Calculated properties

Q: What does PBEsol ΔSCF on r2SCAN+rVV10 geometries give for an Al atom (in C2H6Al; bonded to 2 C, and to 2 F of the surface) of reacted AlMe3 (split into C2H6Al (on F) and CH3 (on Al)) on amorphous Al₂O₃ with 7.2 F atoms/nm² (surface concentration Γ = 0.90 nm⁻²) (remark: its lab check passed, but had no case like this; one small patch, and a learned potential made the glass; the surface is metastable, as it has a lower form; its calibration, in a metal, may not carry over; other products may be lower)?
A: The Al 2p3/2 binding energy (referenced to the vacuum level of the adsorbate-free surface, calibrated to one measured line) is 80.67 eV.